First-principles data

* adsorbed CH3 on the NH-terminated TiN(111) surface, with NH groups occupying all of the next N positions, intact molecule, surface coverage 1.08 nm^-2: rev-vdW-DF2 (remark: an idealized termination; at best metastable, as a reacted form is lower in r2SCAN+rVV10; a bond of the surface opens) shortest bond length between an C atom of the adsorbate and an N atom of the surface 1.44 angstrom